Formula, Space group, System, Theory, Remark, Result
cristobalite-like germanium diselenide, "I-42d, #122", "F at an interstitial site (F_i), chemical potentials referenced to the elemental phases", rev-vdW-DF2 with HSE06 band edges, a lower state may be missing; not checked against measurements, formation energy ΔEf with the Fermi level at the center of the bandgap -1.68 eV; stable charge state q at midgap EF -1 e
Ti(CH3)Cl3* + SiCl3* → Ti(CH3)Cl2* + SiCl4* step on the (111) surface of C54-phase TiSi2 with Si termination, -, -, rev-vdW-DF2, "this method missed its lab check; only an estimate, as no saddle converged", activation energy relative to the separately adsorbed reactants 1.34 eV
"ZrO2:Al (Pca2₁, 6.25% cation-site substitution, 1.56% of O sites vacant for charge balance)", -, "(001) film, +1% biaxial strain, one Zr30Al2O63 SQS, lowest-barrier unconstrained switching path found, 32 f.u.", r2SCAN, not checked against measurements; the path passes a structure below both polar states, ferroelectric switching barrier 11.1 meV per formula unit
the gas-phase dissociative electron attachment e⁻ + ZnMe2(PMe3) → ZnMe(PMe3)⁻ (as loosely held pieces) + CH3, -, -, PBE0-D3(BJ)//ωB97X-D3(BJ), not checked against measurements, thermodynamic threshold energy at 0 K 2.39 eV
Ga dangling bond (backed by two As and one O) with added OH near the interface of Al2O3 on cation-terminated In0.5Ga0.5As(001), -, "0.4 Å into In0.5Ga0.5As from interface 1 (cation-terminated top (001) face of In0.5Ga0.5As, in contact with Al2O3)", HISS, one site in one model; shallow levels aren't counted; a lower structure may be missing, thermodynamically stable charge state for all Fermi levels in the In0.5Ga0.5As gap 0.00 e
"TiO2 (anatase, 8 f.u. cell, 2 Ge in place of Ti)", -, "one quasi-random supercell, fully relaxed lattice, C2/m symmetry, parent anatase axes a ≤ b, monodomain response at 0 K and fixed strain", LDA, the same calculation in r2SCAN+rVV10 missed its lab check, "large-signal εr (E ∥ b, ±1 MV/cm) 32.7; induced polarisation along the b axis at 1 MV/cm 2.81 μC/cm²; stored energy density U under an electric field of 1 MV/cm along b 1.40 J/cm³"
"AlN in the flat-layer P6_3/mmc-type hexagonal structure (planarity imposed), with Zn on 8.33% and Si on 8.33% of cation sites", -, "pinned to the wurtzite polymorph's (0001) surface mesh, biaxial in-plane strain of 0%, cation disorder from a single Al40Zn4Si4N48 SQS", r2SCAN+rVV10, -, unit-cell volume per cation site 18.60 Å3; lattice parameter ratio c/a 1.441; mean of the two in-plane normal stresses (positive in tension) -32.0 GPa
the gas-phase dissociation RhBr(CO)3⁺ → Rh(CO)3 + Br⁺, -, -, ωB97M-V//ωB97X-D3(BJ), not checked against measurements, 0 K dissociation energy 6.03 eV
amorphous In-Ga-Zn-O (In:Ga:Zn = 3:1:2), -, "O atom (bonded to 3 In; 3.48 Å from the defect) at interstitial H (charge +1; as a hydroxyl; nearest metals Zn at 2.5 Å, Ga at 2.5 Å, In at 2.6 Å, In at 2.8 Å and In at 2.9 Å)", LAK on r2SCAN geometries, such values missed their lab check; a learned potential made the glass, C_Q (e²qQ/h) of ¹⁷O 3.51 MHz
N2O on a Ge(100)-(2×1) slab whose dimer atoms each carry one Cl, -, 0.78 intact molecules per nm², rev-vdW-DF2//r2SCAN+rVV10, not checked against measurements, Ead (negative values indicate attraction to the surface) -0.16 eV
TaC, Fm-3m, "Mo migration by the vacancy mechanism, on Ta's site, paired with a vacancy of Ta", r2SCAN, not checked against measurements; a lower path may be missing; activation energies built on it missed their lab check, "3D migration barrier 4.98 eV; maximum saddle-point energy of the dopant-moving jumps, with the lowest dopant–vacancy pair as zero 4.64 eV"
2×2 Ga adatom structure of clean GaN(0001), -, "reaction GaCH3(g) → GaCH3* (adsorption of a growth species), 1.05 nm² surface cell", r2SCAN+rVV10, not checked against measurements, energy of the adsorbed system relative to the separated surface and adsorbate -2.83 eV
adsorbed Ir cluster of 2 atoms on alpha-cristobalite SiO2 (101) having 4.9 NH2 sites per nm², -, "adsorption only, no surface reaction", HSE06+D3(BJ)//r2SCAN+rVV10, "the same calculation in r2SCAN+rVV10 missed its lab check; may include a change of the surface itself; rests on an intact structure that is metastable against reacting with the surface; the surface is metastable, as it has a lower form", energy of the heaped or upright form less the flat-lying form 0.22 eV
the gas-phase reaction SiH2Br2 → SiHBr + HBr, -, -, CCSD(T)//PBE0-D3(BJ), -, enthalpy change of the reaction at 298 K 266.8 kJ/mol
the reaction C2H4* + O* → CH2CH* + OH* on Ir(111), -, -, RPBE//rev-vdW-DF2, -, activation energy relative to the separately adsorbed reactants 1.34 eV
germanium–platinum neutral-atom pair in isolation, -, in the lowest electronic state located, scalar-relativistic r2SCAN, -, energy spacing of the two most stable electronic configurations identified at an interatomic distance of 1.3 Å 0.94 eV
glassy InGaZnO4, -, "reaction Zn-O + HF → Zn-F + H-O of one molecule with one Zn-O bond, at one 1.99 Å bond picked for a low product, with the attacked Zn bonded to 4 O, and the leaving O to 1 Ga, 1 Zn and 1 In at angles of 100° and 116° to the bond", PBE0-D3(BJ) on r2SCAN+rVV10 geometries, the same calculation in r2SCAN+rVV10 missed its lab check on reaction energies; a learned potential made the glass; other bonds change too; the search is unsure in glasses with a metal; the molecule falls apart with no barrier; includes a lasting rearrangement of the glass, energy of the product minus that of the free molecule plus the empty glass -1.17 eV
SrCu2Si2, "I4/mmm, #139", "(111) single crystal, in-plane transport perpendicular to [1-10], fully diffuse surface scattering (p = 0)", r2SCAN + a Boltzmann size-effect model, not checked against measurements; its bulk resistivity comes from a calculation that missed its lab check, "295 K resistivity of a square nanowire, 5 nm × 5 nm cross-section 26.9 μΩ cm; 295 K resistivity of a square nanowire, 10 nm × 10 nm cross-section 17.2 μΩ cm; 295 K resistivity of a square nanowire, 20 nm × 20 nm cross-section 12.4 μΩ cm"
amorphous In-Ga-Zn-O (In:Ga:Zn = 2:1:1), -, "Ga atom (bonded to 5 O; to 6 O without the defect; 2.45 Å from the defect) at an O vacancy holding two H (charge +2; as one H on metal and a hydroxyl; the missing O was bonded to 1 In, 1 Ga and 2 Zn; nearest metals In at 1.8 Å, Zn at 2.0 Å, Zn at 2.2 Å, Ga at 2.4 Å and Zn at 3.6 Å)", HSE06 on r2SCAN geometries, such values missed their lab check; a learned potential made the glass, quadrupole interaction constant C_Q of the ⁷¹Ga nucleus 16.7 MHz
clean (111) facet of Cu, -, "reaction [C5H4N]* + Hf(NEtMe)4 → NEtMe* + [C5H4N]Hf(NEtMe)3* (Hf(NEtMe)4 = tetrakis(ethylmethylamido)hafnium) at a full inhibitor layer of pyridine (bound by pyridine → C5H4N* + ½ H2; 4.7 per nm²), less one molecule per cell,, 1.48 nm² supercell", rev-vdW-DF2//r2SCAN+rVV10, "not checked against measurements; a surface atom is drawn up, over an unknown barrier; from a constrained structure, not a true saddle", ETS relative to the separated reactants 2.04 eV; activation energy from the adsorbed state 2.93 eV
β-phase Si3N4(0001) surface carrying 6.0 fluorine atoms and 6.0 NH groups per nm² on which 2.0 nitrogen atoms per nm² have then been exchanged for 3 F apiece, -, 1.50 nm² surface cell, r2SCAN+rVV10, "a rebuilt layer, which a real surface needn't reach; from a provisional projection", "ICOHP(F-Si), mean for added F bonded to 1 Si -9.08 eV; average F–Si ICOBI of added F atoms coordinated to 1 Si 0.68"
Ti(HI)N adsorbed on N/Ti-terminated TiN(100), -, -, optB88-vdW//rev-vdW-DF2, the same calculation in rev-vdW-DF2 missed its lab check, "reaction energy to form it from solid titanium and gaseous HI, NH3 and H2 0.01 eV"
single Mo adatom on W(110) with Ta in a quarter of its top layer, -, -, r2SCAN+rVV10, the added element's arrangement is assumed, "adatom–W bond length (shortest) at the lowest-barrier diffusion transition state 2.34 Å; Δz from the clean surface's topmost atom, at the saddle point of the hop with the lowest activation energy 1.83 Å; Bader charge at the transition state of the lowest-barrier hop -0.11 e; size of the adatom's Hirshfeld spin moment at the activated state of the easiest hop 0.00 μB"
Si0.5Ge0.5(100) (2×1) reconstruction with one H on each atom of the dimers, -, "etch step (*Si)2(*SiH)GeH + F2(g) → (*Si)2GeHF + *SiHF (F2 breaking the Ge-Si dimer bond), initial bond lengths at one Ge site: Ge–H 1.54 Å, Ge–Si 2.40, 2.41, 2.44 Å, cell area 1.22 nm²", rev-vdW-DF2//r2SCAN+rVV10, not checked against measurements; one random arrangement of the alloy, "energy of reaction, separated reactants to product -6.73 eV; ΔE (separated reactants → product, best site) -6.88 eV"
gas-phase association complex of MoOF4 and cyclo-(OSiH2OSiH2OSiH2) preceding formation of MoO(OSiH2OSiH2OSiH2F)F3, -, singlet; second reactant: a molecular model of a siloxane ring of three Si; surface modeled: silica, r2SCAN-D4//ωB97X-D3(BJ), not checked against measurements, "enthalpy minus the summed enthalpies of the isolated reactants, all at 298 K -51.3 kJ/mol"
hydroxylated m-ZrO2(-111) with 4.5 bridging OH/nm², -, "reaction C5H7O2* + H* → Hacac at a full inhibitor layer of acetylacetone (enol) (bound by Hacac + OH* → C5H7O2* + H2O; 3.0 per nm²), 1.33 nm² supercell", optB88-vdW//r2SCAN+rVV10, r2SCAN+rVV10 missed its lab check on layers' densities and losses, reaction energy to the separated products 2.29 eV
"hydroxylated wurtzite ZnO(0001), with 5.6 bridging OH per nm²", -, "C atom (in C2H5O; bonded to 3 H and C) of reacted EtOH (split into C2H5O (on Zn) and H (on O)), coverage 0.92 per nm²", r2SCAN+rVV10, the slab has an unscreened polarization field; other products may be lower, shortest C-H bond distance 1.09 Å; maximum C–H bond length 1.10 Å; C-C bond distance 1.52 Å; vertical offset Δz from the highest non-H atom of the pre-adsorption surface 1.8 Å
the reaction cyclo[CH2CHCHCHCHCH]* → C6H6* + H* on Ru/Si-terminated CsCl-type RuSi(110), -, -, optB88-vdW//rev-vdW-DF2, the same calculation in rev-vdW-DF2 missed its lab check, activation barrier relative to the adsorbed reactant 0.76 eV
diffusion of the Si self-interstitial along the metastable form of the coincidence interface of Si-terminated NiSi2(111) with N-terminated TiN(111), -, "coincidence-site match of 7:12 surface cells, θ = 10.9°, TiN strain -2.8%, -2.8%", RPBE, "the same calculation in r2SCAN missed its lab check; an idealized interface; the defect's lowest form includes an antisite, and might come apart; the clean interface may be only metastable", segregation energy relative to the same defect in bulk NiSi2 (negative = favourable) -3.51 eV
gas-phase reaction Hf(MeCp)2Me(OMe) + NH3 → Hf(MeCp)Me(NH2)(OMe) + MeCpH, -, -, PBE0-D3(BJ), not checked against measurements, enthalpy change of the reaction at 298 K 68.2 kJ/mol; entropy change of the reaction at 298 K and 1 bar 58 J/(mol K)
"SiH4 adsorbed on fluorinated bixbyite Y2O3(111), with 3.1 bridging F per nm²", -, "coverage 0.52 per nm², intact", RPA@PBEsol//r2SCAN+rVV10, not checked against measurements, Ead (negative values indicate attraction to the surface) -0.43 eV
bare Mo(110), -, "Mo(CO)6 adsorbed on a full inhibitor layer of 1-hexyne (bound by BuCCH → C6H9* + ½ H2; 5.9 per nm²), less one molecule per cell,, 1.54 nm² cell, gas at 10 Pa", transition-state theory on optB88-vdW//r2SCAN+rVV10, not checked against measurements; with estimated vibrations, "log10 θ_mol,eq (fractional, non-reactive) at 250 °C -7.5"